Computed values

pristine TiN(100) against an amorphous Al$_{2}$O$_{3}$ surface carrying 7.2 OH groups per nm², initial uptake of MoO2Cl2 after the inhibitor butyltrihydroxysilane (100 Pa; a full layer wherever it stays), precursor at 10 Pa by transition-state theory on optB88-vdW//r2SCAN+rVV10 (no better than guessing on published processes) (remark: r2SCAN+rVV10 missed its lab check on sticking probabilities; first steps on ideal surfaces, not a film's selectivity; one patch of a glass that a learned potential made; the limits are for a further step that takes 1 s or no time; the slab has a lower form; this approach missed its lab check on selectivity; uptake on Al2O3 may be too high; uptake on TiN(100) is rough) => lower bound of log10 of the TiN(100)-to-Al$_{2}$O$_{3}$ uptake-rate ratio at 250 °C -34.0, lower bound of log10 of the TiN(100)-to-Al$_{2}$O$_{3}$ uptake-rate ratio at 400 °C -29.7, upper estimate of the log10 relative uptake rate, TiN (100) versus Al$_{2}$O$_{3}$, at 250 °C -21.6, upper estimate of the log10 relative uptake rate, TiN (100) versus Al$_{2}$O$_{3}$, at 400 °C -17.2
W-for-Si substitution at the Σ11 (113)[1$\bar{1}$0] symmetric tilt grain boundary in cubic fluorite-type CoSi$_{2}$, one solute atom per 0.94 nm² by RPBE (remark: not checked against measurements) => E$_{seg}$,min (from a substitutional site in bulk CoSi$_{2}$, negative if bound) -0.22 eV